1. LaY₂Mg₆ (P6/mmm, no. 191): DFT (r2SCAN) field gradient Vzz (Mg) 1.22 ×10²¹ V/m², field gradient's asymmetry (Mg) 0.17, quadrupole coupling size (Mg) 5.85 MHz, highest NQR line (Mg) 1.75 MHz
2. Sc₇Cu₂Te₂ (Imm2, no. 44): DFT (r2SCAN) field gradient Vzz (Cu) 2.97 ×10²¹ V/m², field gradient's asymmetry (Cu) 0.59, quadrupole coupling size (Cu) 15.8 MHz, highest NQR line (Cu) 8.35 MHz
3. SrCaMg₄Pt₂ (Amm2, no. 38): DFT (r2SCAN) field gradient Vzz (Sr) 6.05 ×10²¹ V/m², field gradient's asymmetry (Sr) 0.86, quadrupole coupling size (Sr) 44.7 MHz, highest NQR line (Sr) 6.97 MHz, field gradient Vzz (Ca) 3.18 ×10²¹ V/m², field gradient's asymmetry (Ca) 0.84
4. SrCu₃In₃ (Pmmn, no. 59): DFT (r2SCAN) field gradient Vzz (Sr) 0.94 ×10²¹ V/m², field gradient's asymmetry (Sr) 0.39, quadrupole coupling size (Sr) 6.90 MHz, highest NQR line (Sr) 1.14 MHz
5. La₄YS₄ (I4/m, no. 87): r2SCAN+rVV10 field gradient Vzz (La) 2.24 ×10²¹ V/m², field gradient's asymmetry (La) 0.28, quadrupole coupling size (La) 11.2 MHz, highest NQR line (La) 2.38 MHz, field gradient Vzz (Y) 3.81 ×10²¹ V/m², field gradient's asymmetry (Y) 0.00
6. Cu₂TcCl₆ (R3̄, no. 148): r2SCAN+rVV10 field gradient Vzz (Cu) 6.53 ×10²¹ V/m², field gradient's asymmetry (Cu) 0.04, quadrupole coupling size (Cu) 34.8 MHz, highest NQR line (Cu) 17.4 MHz, field gradient Vzz (Tc) -0.50 ×10²¹ V/m², field gradient's asymmetry (Tc) 0.67
7. Sr₂CuF₈ (P1̄, no. 2): DFT (r2SCAN) field gradient Vzz (Sr) -6.33 ×10²¹ V/m², field gradient's asymmetry (Sr) 0.61, quadrupole coupling size (Sr) 46.7 MHz, highest NQR line (Sr) 7.54 MHz, field gradient Vzz (Cu) -26.1 ×10²¹ V/m², field gradient's asymmetry (Cu) 0.05
8. TbCoH₆ (R3̄m, no. 166): DFT (r2SCAN) field gradient Vzz (Co) -0.82 ×10²¹ V/m², field gradient's asymmetry (Co) 0.00, quadrupole coupling size (Co) 8.30 MHz, highest NQR line (Co) 1.78 MHz, field gradient Vzz (H) 1.10 ×10²¹ V/m², field gradient's asymmetry (H) 0.38
9. RbCaCdF₆ (Imma, no. 74): DFT (r2SCAN) field gradient Vzz (Rb) -2.64 ×10²¹ V/m², field gradient's asymmetry (Rb) 0.22, quadrupole coupling size (Rb) 8.54 MHz, highest NQR line (Rb) 4.30 MHz, field gradient Vzz (Ca) -4.57 ×10²¹ V/m², field gradient's asymmetry (Ca) 0.10
10. NaSrCeBr₆ (P3̄1c, no. 163): r2SCAN+U field gradient Vzz (Na) 0.017 ×10²¹ V/m², field gradient's asymmetry (Na) 0.00, quadrupole coupling size (Na) 0.044 MHz, highest NQR line (Na) 0.022 MHz, field gradient Vzz (Sr) 0.44 ×10²¹ V/m², field gradient's asymmetry (Sr) 0.00
11. AcPuN₂Br (P2₁/m, no. 11): DFT (r2SCAN) field gradient Vzz (Ac) 17.8 ×10²¹ V/m², field gradient's asymmetry (Ac) 0.82, field gradient Vzz (Br) 3.63 ×10²¹ V/m², field gradient's asymmetry (Br) 0.76, quadrupole coupling size (Br) 27.1 MHz, highest NQR line (Br) 14.8 MHz
12. CsAsP2O8 (P-3): DFT (r2SCAN) field gradient Vzz (Cs) 3.82 ×10²¹ V/m², field gradient's asymmetry (Cs) 0.00, quadrupole coupling size (Cs) 0.317 MHz, highest NQR line (Cs) 0.068 MHz, field gradient Vzz (As) 0.59 ×10²¹ V/m², field gradient's asymmetry (As) 0.00
13. Cu₂Ti₃V(PO₄)₆ (P1, no. 1): r2SCAN+U field gradient Vzz (V) -7.44 ×10²¹ V/m², field gradient's asymmetry (V) 0.45, quadrupole coupling size (V) 9.36 MHz, highest NQR line (V) 1.96 MHz
14. Ba₆BiP₃ (P2₁/m, no. 11): r2SCAN+rVV10 field gradient Vzz (Bi) -9.92 ×10²¹ V/m², field gradient's asymmetry (Bi) 0.08, quadrupole coupling size (Bi) 101 MHz, highest NQR line (Bi) 16.9 MHz
15. SnMoF₆ (P1̄, no. 2): r2SCAN+U field gradient Vzz (Sn) -5.88 ×10²¹ V/m², field gradient's asymmetry (Sn) 0.18, field gradient Vzz (Mo) -15.0 ×10²¹ V/m², field gradient's asymmetry (Mo) 0.08, quadrupole coupling size (Mo) 7.98 MHz, highest NQR line (Mo) 2.39 MHz
16. beta-copper monoiodide (P3̄m1, no. 164): r2SCAN+rVV10 field gradient Vzz (Cu) 0.098 ×10²¹ V/m², field gradient's asymmetry (Cu) 0.00, quadrupole coupling size (Cu) 0.520 MHz, highest NQR line (Cu) 0.260 MHz, field gradient Vzz (I) 19.3 ×10²¹ V/m², field gradient's asymmetry (I) 0.00
17. SrFeRhSi₂ (I4̄m2, no. 119): DFT (r2SCAN) field gradient Vzz (Sr) -4.54 ×10²¹ V/m², field gradient's asymmetry (Sr) 0.11, quadrupole coupling size (Sr) 33.5 MHz, highest NQR line (Sr) 5.58 MHz, field gradient Vzz (Fe) 1.75 ×10²¹ V/m², field gradient's asymmetry (Fe) 0.12
18. CsPbScCl₆ (P312, no. 149): r2SCAN+rVV10 field gradient Vzz (Sc) -0.29 ×10²¹ V/m², field gradient's asymmetry (Sc) 0.00, quadrupole coupling size (Sc) 1.55 MHz, highest NQR line (Sc) 0.331 MHz, field gradient Vzz (Cl) -5.13 ×10²¹ V/m², field gradient's asymmetry (Cl) 0.59
19. YMg₂Cu₄ (I4/mmm, no. 139): DFT (r2SCAN) field gradient Vzz (Cu) 1.33 ×10²¹ V/m², field gradient's asymmetry (Cu) 0.87, quadrupole coupling size (Cu) 7.07 MHz, highest NQR line (Cu) 3.95 MHz
20. Li₃YNp₂Se₆ (C2/m, no. 12): DFT (r2SCAN) field gradient Vzz (Y) 0.58 ×10²¹ V/m², field gradient's asymmetry (Y) 0.23
21. K₂Cd₂PuTe₄ (C2/m, no. 12): r2SCAN+rVV10 field gradient Vzz (K) 0.25 ×10²¹ V/m², field gradient's asymmetry (K) 0.10, quadrupole coupling size (K) 0.369 MHz, highest NQR line (K) 0.185 MHz, field gradient Vzz (Cd) -4.67 ×10²¹ V/m², field gradient's asymmetry (Cd) 0.59
22. CuMg2GaSe4 (I-42m): DFT (r2SCAN) field gradient Vzz (Cu) 1.90 ×10²¹ V/m², field gradient's asymmetry (Cu) 0.00, quadrupole coupling size (Cu) 10.1 MHz, highest NQR line (Cu) 5.07 MHz, field gradient Vzz (Mg) -0.34 ×10²¹ V/m², field gradient's asymmetry (Mg) 0.00
23. RbHg₂I (Cmcm, no. 63): r2SCAN+rVV10 field gradient Vzz (Rb) 2.96 ×10²¹ V/m², field gradient's asymmetry (Rb) 0.00, quadrupole coupling size (Rb) 9.54 MHz, highest NQR line (Rb) 4.77 MHz, field gradient Vzz (I) 0.56 ×10²¹ V/m², field gradient's asymmetry (I) 0.59
24. FeZn₄ (I4/m, no. 87): DFT (r2SCAN) field gradient Vzz (Fe) -1.77 ×10²¹ V/m², field gradient's asymmetry (Fe) 0.00, field gradient Vzz (Zn) 2.88 ×10²¹ V/m², field gradient's asymmetry (Zn) 0.79, quadrupole coupling size (Zn) 8.49 MHz, highest NQR line (Zn) 2.33 MHz